DFT results

DFT-LDA gives Be-doped polar orthorhombic Hf$_{0.5}$Zr$_{0.5}$O$_{2}$ (Pca2₁) with Be on 3.12% of cation sites and charge-compensating vacancies on 1.56% of O sites ((111) film at -2% biaxial strain, one quasi-random Zr16Hf15BeO63 cell) (remark: not checked against measurements) a lattice constant a of 5.157 Å, a cell parameter b of 4.959 Å and a cell parameter c of 4.990 Å.
DFT (r2SCAN) gives Li2PtH2 (space group Immm) (axes a < b < c) an a of 3.025 Å, a cell parameter along the b axis of 3.233 Å and a cell parameter along the c axis of 10.056 Å.